DFT results

| Formula | Space group | Method | Calculated bandgap energy [eV] | experimental value |
|---|---|---|---|---|
| orthorhombic perovskite barium metatitanate | - | HSE06 | 3.75 | BaTiO3 (tetragonal, P4mm): band gap 3.3 eV |
| Hf2MoCu | Fm-3m | v2-sregTM | 0.00 | - |